formula & symmetry & case & theory & remark & result \\
\hline
loss of one H atom from adsorbed Ni(CH$_{2}$CHCH$_{2}$)$_{2}$ to the Al/Ni-terminated NiAl(110) surface, leaving Ni(CH$_{2}$CHCH$_{2}$)(CH$_{2}$CHCH)* and H* & - & - & RPBE//rev-vdW-DF2 & - & E$_{TS}$ relative to the gas-phase reactant 1.31 eV \\
gaseous Mo(CNMe)⁻ & - & quartet, anion of: (methyl isocyanide)molybdenum & PBE0-D3(BJ)//ωB97X-D3(BJ) & - & electronic energy of the sextet state with respect to the quartet state 0.09 eV \\
gas-phase reaction e + HfH$_{2}$F$_{2}$ → HfHF$_{2}$ + H⁺ + 2e & - & - & CCSD(T)//ωB97X-D3(BJ) & not checked against measurements & 0 K thermochemical threshold energy 17.03 eV \\
wurtzite Al$_{0.67}$Sc$_{0.33}$N with 16.7% La on the cation sublattice & - & unstressed, disorder represented by a single Al$_{24}$Sc$_{16}$La$_{8}$N$_{48}$ quasirandom cell & LDA & the same calculation in r2SCAN+rVV10 missed its lab check & ε∞ (E ⊥ c) 6.41; ε$_{zz}$^∞ (z ∥ c) 6.57 \\
InGaZnO$_{4}$ in the amorphous state & - & In atom (bonded to 5 O; 3.85 Å from the defect) at interstitial H (charge +1; as a hydroxyl; nearest metals Zn at 2.5 Å, In at 2.6 Å, Ga at 3.0 Å, In at 3.0 Å and In at 3.2 Å) & r2SCAN & such values missed their lab check, which had only other elements; a learned potential made the glass; includes a lasting rearrangement of the glass; the sign means little, as η is near 1 & C_Q(¹¹⁵In) 193 MHz; quadrupolar asymmetry parameter η$_{Q}$ 0.93 \\
otherwise H-covered Ge(110) & - & band of the bend of SiH bonded to Ge (one mode per cell) at the reacting site after the step SiH3* → SiH* + H2(g) (at two bonded surface atoms (Ge-SiH3 and Ge-H)), 1.4 nm² cell & PBEsol & not checked against measurements; the product may have lower forms & surface-normal component of the infrared intensity per cell 0.1 km/mol \\
an isolated pair of neutral Mo and Re atoms & - & lowest electronic state found & scalar-relativistic r2SCAN & - & energy of the next electron configuration found above the lowest at 0.9 Å separation 0.37 eV; energy of the next electron configuration found above the lowest at 1 Å separation 0.29 eV; energy of the next electron configuration found above the lowest at 1.1 Å separation 0.14 eV; energy of the next electron configuration found above the lowest at 1.2 Å separation 0.06 eV; energy of the next electron configuration found above the lowest at 1.3 Å separation 0.29 eV; energy of the next electron configuration found above the lowest at 1.4 Å separation 0.54 eV \\
a free-standing (011) film of 8 cation layers cut from polar orthorhombic (Pca21) Hf0.5Zr0.5O2 & - & polar axis c, Hf and Zr in alternate planes, 1×2 cell, with 3 × (F⁻ added on the positive face and O replaced by F on the negative face) per 75 Å² cell & r2SCAN+rVV10 & the same calculation in HSE06 missed its lab check; the k-mesh can miss a band edge & ionisation energy from the bulk band edge (polarisation's positive face) 7.15 eV; ionisation potential from the bulk valence band maximum at the negatively polarised face 7.15 eV \\
amorphous In-Ga-Zn-O (In:Ga:Zn = 1:1:4) & - & O atom (bonded to 1 Ga and 3 Zn; 2.85 Å from the defect) at interstitial H (charge -1; as H on metal; nearest metals Ga at 1.6 Å, Zn at 2.6 Å, Zn at 2.9 Å, Zn at 3.0 Å and Zn at 3.0 Å) & r2SCAN & not checked against measurements; a learned potential made the glass; usually not the lowest form at this charge; without the cell's charged background, about 0.2 eV higher per unit of positive charge; with the core hole its sign may differ & initial-state O 1s binding energy relative to the average for oxygen in the defect-free film 0.11 eV; initial-state O 1s core-level binding energy shift relative to the same atom in the defect-free structure -0.09 eV \\
amorphous In-Ga-Zn-O (In:Ga:Zn = 4:1:1) & - & O atom (of those within 4 Å) whose 1s level changes most at interstitial H (charge -1) & HSE06 ΔSCF on r2SCAN geometries & not checked against measurements; a learned potential made the glass; some sites aren't minima in HSE06; some sites include a lasting rearrangement of the glass; most sites probably have a lower form & O 1s XPS BE shift variability between sites (1 SD, n = 16) 0.41 eV \\
Ag at the Σ19 (331)[1-10] symmetric tilt grain boundary in fcc Cu & - & substituting on the most compressed Cu site, one solute atom per 1.11 nm² & r2SCAN & this method missed its lab check & segregation energy relative to a substitutional site in bulk Cu (negative = favorable segregation) 0.18 eV \\
bilayer α-In$_{2}$Se$_{3}$ with AbBcA BaCcB stacking (tetrahedral sides facing away from each other) & - & sites labeled bottom to top, uppercase for anions, carriers induced equally by top and bottom gates, Fermi-Dirac occupations at 300 K, frozen geometry, potential in the vacuum above minus that below, each extrapolated to midway between the highest and lowest atoms & rev-vdW-DF2 & the same calculation in r2SCAN+rVV10 missed its lab check & potential jump when doped with 3×10¹³ e⁻/cm² 21.0 mV \\
fcc Cu(111) / D513 Pd2Al3(11-20) junction & - & stack order bottom → top, 20:3 coincidence-lattice match, strained by at most 1.1%, twist angle 13° between consecutive crystals' close-packed rows & RPBE & the same calculation in r2SCAN missed its lab check; an idealized interface & work of adhesion between the lower Cu and the upper Pd$_{2}$Al$_{3}$ 1.84 J/m^2 \\
the gas-phase dissociative electron attachment e⁻ + ZnCl(OSiH3) → ZnCl⁻ + SiH3O & - & - & CCSD(T)//ωB97X-D3(BJ) & not checked against measurements & 0 K thermochemical threshold energy 2.47 eV \\
C$_{2}$H$_{2}$ adsorbate on non-crystalline HfO$_{2}$ with an areal density of 6.7 OH groups per nm² & - & molecularly adsorbed at 0.84 per nm² & r2SCAN+rVV10 & not checked against measurements; one small patch, and a learned potential made the glass & E$_{slab}$+ads − E$_{slab}$ − E$_{ads}$,free -0.58 eV \\
alpha-quartz SiO2 & P3221 & Zr on Si's site next to interstitial H, charge +1, C1 symmetry & PBEsol at r2SCAN's lattice & - & H–O bond length at the defect 1.022 Å; H···A distance (A = nearest acceptor faced by the defect H, here O) 1.746 Å \\
elementary step CH$_{3}$NHCH$_{2}$* + * → CH$_{3}$NHCH* + H* on Ni(111) & - & - & harmonic transition-state theory on RPBE//rev-vdW-DF2 & - & log10 of the rate constant of the forward reaction in s⁻¹ at 200 °C 7.4; log10 of the rate constant of the forward reaction in s⁻¹ at 300 °C 8.4; log10 of the rate constant of the forward reaction in s⁻¹ at 400 °C 9.1; log10 of the reverse rate constant in s⁻¹ at 300 °C, per site at unit coverages 7.9 \\
phosphorus-doped oxide (PSG) with 1 P per 8 Si (Si$_{32}$P$_{4}$O$_{74}$ cell) & - & one Cl2 molecule, single-cell bottleneck in a ring containing 9 silicon, 1 phosphorus and 10 oxygen atoms, center-to-nearest-atom distance 1.9 Å in the pristine glass, closest approach 2.76 Å between Cl and O & r2SCAN on r2SCAN+rVV10 geometries & not checked against measurements; the glass is a bond-switching model & energy barrier for permeation from the gas phase to the highest saddle point on the most favourable path through the glass 1.94 eV; percolation barrier for diffusion through the glass, measured from the deepest site 1.54 eV \\
the reaction RhO(MeCp)* → RhO* + (MeCp)* on Rh(211) & - & - & optB88-vdW//rev-vdW-DF2 & this method puts whole depositions too far uphill & ΔE of reaction with adsorbates at infinite separation -0.52 eV \\
InTaS$_{2}$ & No. 194 & r2SCAN lattice parameters and atomic positions & r2SCAN + spin-orbit coupling + Boltzmann transport with a constant mean free path & not checked against measurements; without dispersion, so weakly bound layers or chains may lie too far apart & three-axis-averaged transverse orbital Δρ/ρ(0) at Bℓ = 100 T nm (ℓ the mean free path) 1.4 %; three-axis-averaged transverse orbital Δρ/ρ(0) at Bℓ = 1000 T nm (ℓ the mean free path) 37 %; longitudinal orbital MR (three-axis average, field × mean free path = 100 T nm) 0.28 %; longitudinal orbital MR (three-axis average, field × mean free path = 1000 T nm) 3.7 % \\
interstitial H near the Si(001)/HfO$_{2}$ interface & - & 3.7 Å into the Si from interface 1, the upper (001) face of Si against HfO2, bonded to 2 Si at charge +1, bonded to 1 Si at charge -1, Fermi level at the VBM of Si, against H2 molecules & HSE06 & one site in one model; its depth differs with its charge; not checked against measurements & E$_{form}$(q = -1) 2.37 eV \\
aqueous half-reaction [Co(OH)(H2O)5]²⁺ + e⁻ ⇌ [Co(OH)(H2O)5]⁺ & - & - & ωB97M-V/C-PCM//B3LYP-D4 with no outer waters and a literature proton hydration energy & the same calculation in ωB97M-V/SMD missed its lab check & standard electrode potential vs SHE 2.28 V \\
the reaction Al(CH3)2Br* → Al(CH3)2* + Br* on W(110) & - & - & rev-vdW-DF2 & this method missed its lab check; no saddle was found on the path; a reactant or product has no intact minimum & apparent activation energy along the proposed path, relative to the reactant in the gas phase -2.46 eV \\
clean ruthenium (0001) surface & - & reaction HfCp(NMe2)3 → Hf(C5H5)(NMe2)2* + NMe2* (HfCp(NMe2)3 = (cyclopentadienyl)tris(dimethylamido)hafnium) at a full inhibitor layer of acetylacetone (enol) (bound by Hacac → C5H7O2* + ½ H2; 2.5 per nm²), 1.57 nm² surface unit cell, gas-phase pressure of 10 Pa & transition-state theory on rev-vdW-DF2//r2SCAN+rVV10 & not checked against measurements; an unconfirmed saddle; the inhibitors move aside, over an unknown barrier; with estimated vibrations & lg(k/s⁻¹) for the reaction starting from the adsorbed state, 250 °C -17.3 \\
antipolar Pbca phase of HfO$_{2}$ with Al substituted on 6.25% of the cation sites and 1.56% of the O sites vacant for charge compensation & - & in-plane lattice fixed to the polar phase's (111) plane at -2% biaxial strain, most stable orientation of this phase, one Hf$_{30}$Al$_{2}$O$_{63}$ special quasirandom structure & HSE06 on r2SCAN+rVV10 geometries & not checked against measurements; the polar phase is strongly distorted & shift of the highest occupied level from its position in the polar Pca2_1 film, using anion alignment 0.08 eV; CBO with respect to the polar Pca21 film, aligned at the anions -0.35 eV \\
a free-standing (100) film of 6 cation layers cut from β (C2/m) Ga2O3 & - & indexed on a 12.2 × 3.0 × 5.8 Å cell, at +2% biaxial strain, bare & one-shot HSE06 on r2SCAN+rVV10 orbitals and geometries & not checked against measurements & γ$_{surf}$ (mean of both faces, relative to the equally strained crystal) 0.63 J/m^2; energy relative to the bulk β (C2/m) phase without strain 137.0 meV per cation; energy of the equally strained crystal that it was cut from relative to the bulk β (C2/m) phase without strain 16.7 meV per cation \\
polar orthorhombic HfO$_{2}$ with Si substituting for 6.25% of the cations & - & film orientation (111), +1% biaxial strain, Hf$_{30}$Si$_{2}$O$_{64}$ simulation cell, one quasi-random structure & r2SCAN+rVV10 & - & average volume per cation 33.29 Å3; mean displacement of the anions along the polar axis from the cubic fluorite positions 0.206 Å; mean of the two in-plane normal stresses (positive in tension) 2.4 GPa \\
gas-phase dissociation MoO2Cl(OtBu)⁺ → MoOCl(OtBu)⁺ + O & - & - & ωB97M-V//ωB97X-D3(BJ) & not checked against measurements & ΔE of dissociation at 0 K 4.02 eV \\
interstitial H in amorphous In-Ga oxide (In:Ga = 1:1) & - & 180-atom sample no. 2 & r2SCAN & a learned potential made the glass; not checked against measurements; the RPA puts such levels lower in energy & E$_{c}$ − E(+1/-1) between the ground-state sites of the two charge states (q = -1: hydride only) -1.13 eV \\
amorphous In-Ga-Zn-O (In:Ga:Zn = 1:3:6) & - & O atom (bonded to 1 In and 3 Zn; 3.21 Å from the defect) at interstitial H (charge -1; as a hydroxyl; nearest metals Ga at 2.3 Å, Zn at 2.4 Å, Zn at 2.7 Å, Zn at 2.8 Å and In at 3.0 Å) & r2SCAN & not checked against measurements; a learned potential made the glass; metals trap two of the electrons, and in HSE06 such forms are almost never as stable as charge +1; without the cell's charged background, about 0.2 eV higher per unit of positive charge; with the core hole its sign may differ & initial-state O 1s binding energy relative to the average for oxygen in the defect-free film -0.23 eV; initial-state O 1s core-level binding energy shift relative to the same atom in the defect-free structure -0.01 eV \\
amorphous In-Zn oxide (In:Zn = 1:2) & - & O atom (bonded to 2 In and 1 Zn; 3.94 Å from the defect) at an O vacancy (charge +2; the missing O was bonded to 4 In; nearest metals In at 2.1 Å, In at 2.2 Å, In at 2.4 Å, In at 2.8 Å and Zn at 3.0 Å) & r2SCAN & such values missed their lab check; a learned potential made the glass; includes a lasting rearrangement of the glass & ¹⁷O QCC (C_Q) 4.68 MHz; quadrupolar asymmetry parameter η$_{Q}$ 0.37 \\
gas-phase reaction e + YCl$_{2}$I → YClI + Cl⁺ + 2e & - & - & B2GP-PLYP-D3(BJ)//ωB97X-D3(BJ) & not checked against measurements & 0 K thermochemical threshold energy 18.10 eV \\